amorphous Hf62Sc38 oxide; r2SCAN with HSE06's shift (remark: a learned potential made the glass); calculated Tauc band gap: 5.41 eV; refractive index at a wavelength of 633 nm: 2.108